DFT results

With CHGNet 0.3.0 (machine-learned potential), we obtain for chalcopyrite AgInS2 (I-42d) ([100], [001] shear strain component = +3%) a lowest optical phonon at the zone centre (negative if imaginary) of 30.03 cm⁻¹.
Calculations on VRh (Cmmm) (+1.6% uniaxial deformation along [001]) with GAM yield a lowest optical phonon at the zone centre (negative if imaginary) of 146.1 cm⁻¹.